Computed values

formula; symmetry; method; avg. Bader vol. (Te) [Å^3]; avg. Bader vol. (Se) [Å^3]
TeSe2; P1; r²SCAN+rVV10; 32.1; 27.6